First-principles data

ZrBeSi (space group P-6m2, No. 187)
functional: r²SCAN
energy of formation: -0.78 eV per atom

K3AgO2 (space group Ibam, No. 72)
functional: r²SCAN
net moment: 0.00 μB per atom

SbBO3 (space group R3c, No. 161)
functional: r2SCAN+D4
density: 4.65 g/cm³
energy above competing phases: 79 meV/atom

CsMgAuTe2 (space group Cmme, No. 67)
functional: HSE
calculated least direct gap: 3.15 eV